DFT results

* GaScBa2O5 [Imma]: DFT (r2SCAN) single-axis rms displacement u_rms (Ba, 298 K) 0.080 angstrom, single-axis rms displacement u_rms (Sc, 298 K) 0.071 angstrom, single-axis rms displacement u_rms (Ga, 298 K) 0.065 angstrom, single-axis rms displacement u_rms (O, 298 K) 0.096 angstrom
* AlMnO3 [P-1]: r2SCAN+U single-axis rms displacement u_rms (Mn, 298 K) 0.058 angstrom, single-axis rms displacement u_rms (Al, 298 K) 0.058 angstrom, single-axis rms displacement u_rms (O, 298 K) 0.065 angstrom
* Ni9CuO10 [P-1]: r2SCAN+U single-axis rms displacement u_rms (Cu, 298 K) 0.065 angstrom, single-axis rms displacement u_rms (Ni, 298 K) 0.062 angstrom, single-axis rms displacement u_rms (O, 298 K) 0.072 angstrom
* Sc2CaSe4 [P2/m]: r2SCAN+rVV10 single-axis rms displacement u_rms (Ca, 298 K) 0.097 angstrom, single-axis rms displacement u_rms (Sc, 298 K) 0.091 angstrom, single-axis rms displacement u_rms (Se, 298 K) 0.089 angstrom